DFT results

F/AlN(0001) at θ = 0.75 F per surface Al, surface Al atom (bonded to 3 N; 2.1 Å below the adsorbate-free surface's top heavy atom) beside intact adsorbed pyridine, surface concentration Γ = 1.00 nm⁻²
functional: r²SCAN on r²SCAN+rVV10 geometries
remark: the slab has an unscreened polarization field; a bond of the surface opens
net Bader charge of the aluminum atom in the ground state: 2.37 e
Bader charge of Al with the core hole (hole charge included): 2.56 e